monoclinic PdZrTe₂ (#14) by r2SCAN+rVV10 -> Pd–Te nearest-neighbor distance 2.67 Å, Pd–Zr nearest-neighbor distance 2.82 Å
Tb7RhI12 (R-3) by r2SCAN+rVV10 -> stiffness matrix element C11 43.7 GPa, stiffness matrix element C12 13.0 GPa, stiffness matrix element C13 10.4 GPa, stiffness matrix element C33 27.0 GPa, stiffness matrix element C44 14.1 GPa, stiffness matrix element C14 3.5 GPa